According to r2SCAN+rVV10, the reaction GeH3Cl(g) → GeH3* + Cl* (dissociative adsorption) at the two atoms of one dimer (bare Si and bare Si) on otherwise H-passivated Si(001)-(2 × 1) surface (2.36 nm² surface cell) has a d_Ge–Si (newly formed bond, final state) of 2.38 Å and a d_Cl–Si (newly formed bond, final state) of 2.08 Å.